DFT results

Compound & Case & Method & Bader charge on Cu in the ground state [e] & q$_{Bader}$(Cu) with the core hole (hole charge included) [e] \\
\hline
adsorbate-free Cu (111) facet & surface Cu atom (bonded to H and 9 Cu, and to Si of the adsorbate; 0.1 Å above the adsorbate-free surface's top heavy atom) beside intact adsorbed SiH3, surface concentration Γ = 1.14 nm⁻² & r2SCAN on r2SCAN+rVV10 geometries & 0.05 & 0.57 \\